Compound  Space group  Case  Method  Calculated Eg [eV]
HfTiSe4  P2/m, No. 10  +2% biaxial strain in the (100) plane  HSE06+D3(BJ)  0.3
GaAlNAs  P2221, No. 17  -1% biaxial strain in the (010) plane  N12-SX  0.0
InAl2GaBAs5  Cm  +1% biaxial strain in the (001) plane  HSE06  1.3
Sn5S2Te3  Cm, No. 8  +2% biaxial strain in the (001) plane  r2SCAN  0.2
Ti2Ta2Cr  P-1, No. 2  -  HSE12s  0.0
Ag2ICl  P4/mmm, No. 123  -  evGW0@PBEsol  1.6
delafossite copper aluminum oxide  R-3m, No. 166  -3% biaxial strain in the (11-20) plane, other dimensions held  HSE06  3.7
Ti4ZnInC2  P-6m2, No. 187  -  HSE06  0.0